crystal & case & method & remark & N-H bond distance, charge state 0 [Å] & harmonic N-H bond-stretching frequency, q = 0 [1/cm] & N-H stretching-mode wavenumber including anharmonicity, charge state 0 [1/cm] & harmonic N-D bond-stretching wavenumber, charge state q = 0 [1/cm] & anharmonic N–D stretching-mode wavenumber (q = 0) [1/cm] \\
\hline
three-N-backbonded Ga dangling bond plus NH2 near the interface between Si3N4 and the polar faces of GaN & 0.6 Å into the GaN from interface 1, the Ga face, (0001), of GaN against Si3N4 & DFT-r2SCAN & one site in one model; its depth differs with its charge; this method missed its lab check & 1.015 & 3396 & 3195 & 2481 & 2374 \\
Si dangling bond (backed by two Si and one O) with added NH2 near the interface of HfO2/SiO2 on Si(001) & 0.5 Å into the Si from interface 4, the lower (001) face of Si against SiO2 & DFT-r2SCAN & one site in one model; its depth differs with its charge; this method missed its lab check & 1.009 & 3594 & 3451 & 2626 & 2549 \\